Simulation summary

* hexagonal GaInZn₄O₇ (space group P6₃/mmc, no. 194), -3.6% biaxial strain in the (11-20) plane, other dimensions held: r²SCAN (remark: doubtful: two programs disagree under PBEsol) energy relative to the unstrained structure 37.32 meV/atom
* rhombohedral Hg₃Mg₂Se₃Te₂ (space group R3m, no. 160), +3% biaxial strain in the (0001) plane: PBEsol+D3(BJ) energy relative to the unstrained structure 12.75 meV/atom, average in-plane stress (σ_xx + σ_yy)/2 (tensile > 0) 2.313 GPa
* rhombohedral GeBi₂SeTe₃ (space group R3m, no. 160), +2.4% biaxial strain in the (11-20) plane: r²SCAN+rVV10 energy relative to the unstrained structure 6.688 meV/atom, average in-plane stress (σ_xx + σ_yy)/2 (tensile > 0) 1.346 GPa
* monoclinic sulfur(VI) oxide (space group P2₁/c, no. 14), +3% biaxial strain in the (010) plane, other dimensions held: PET-OMAD-S+D3(BJ) (machine-learned potential) energy relative to the unstrained structure 1.335 meV/atom, average in-plane stress (σ_xx + σ_yy)/2 (tensile > 0) 0.453 GPa
* orthorhombic ZnSn₃O₄ (space group Amm2, no. 38), -3% biaxial strain in the (001) plane: rVV10 energy relative to the unstrained structure 16.80 meV/atom, average in-plane stress (σ_xx + σ_yy)/2 (tensile > 0) -5.092 GPa
* trigonal Zr₃S₂Se₄ (space group P3̄m1, no. 164), -2% biaxial strain in the (0001) plane: r²SCAN+D3(BJ) energy relative to the unstrained structure 9.562 meV/atom, average in-plane stress (σ_xx + σ_yy)/2 (tensile > 0) -3.221 GPa
* HP3-silicon(IV) sulfide, +1.6% biaxial strain in the (100) plane, other dimensions held: MACE-MPA-0 (machine-learned potential) energy relative to the unstrained structure 2.691 meV/atom, average in-plane stress (σ_xx + σ_yy)/2 (tensile > 0) 1.124 GPa
* cubic RhYTe (space group F4̄3m, no. 216), -1.6% biaxial strain in the (111) plane: TM energy relative to the unstrained structure 6.738 meV/atom, average in-plane stress (σ_xx + σ_yy)/2 (tensile > 0) -3.000 GPa